Task: estimate the DFT-r2SCAN result for B1 Ca1 N1 Rh1 [P4/nmm].
Answer: ratio of absorption cross-section to particle volume for a small sphere suspended in water at wavelengths of 400 to 700 nm 34 μm²/μm³ and ratio of absorption cross-section to particle volume for a small sphere suspended in water at wavelengths of 700 to 1350 nm 5.3 μm²/μm³

Q: What does DFT-r2SCAN give for C1 Ca1 Ir1 Rh2 [P4/mmm]?
A: The bulk modulus K is 199 GPa.

Task: estimate the r²SCAN+U result for KLi2UBr6 [C2/c].
Answer: centre of gravity of the occupied Br 4p states with respect to the top of the valence band -3.27 eV

Q: What does DFT-r2SCAN give for In2Ga [C2/m]?
A: The L* is 95, the CIELAB a* is -1, the b* coordinate in CIELAB colour space is -1 and the C* is 1.

Task: estimate the r²SCAN+rVV10 result for Ce1 K4 Te8 Y3 [R-3m].
Answer: occupation n_3p per K atom 6.0, centre of gravity of the occupied K 3p states with respect to the top of the valence band -14.40 eV, occupation n_5d per Ce atom 1.8, occupation n_4f per Ce atom 1.2, centre of gravity of the occupied Ce 4f states with respect to the top of the valence band -0.17 eV and occupation n_4d per Y atom 1.8

Q: What does DFT-r2SCAN give for SrCuAlSi2 [I-4m2]?
A: The imaginary part of the interband dielectric function at 3 eV is 18 and the imaginary part of the interband dielectric function at 5 eV is 8.5.

Q: What does DFT-r2SCAN give for Al1 Pd2 Y2 [Immm]?
A: The dip position in the reflection spectrum is 400 nm and the reflectivity at the dip is 30 %.

Q: What does r²SCAN+SOC give for Cs3Tl3PbBr8 [R-3m]?
A: The valence-band spin-splitting energy is 0.00 meV, the valence-band linear Rashba/Dresselhaus spin-splitting coefficient is 0.00 eV Å, the energy separation of the spin-split conduction bands is 0.00 meV and the coefficient α of the linear-in-k spin splitting in the conduction band is 0.00 eV Å.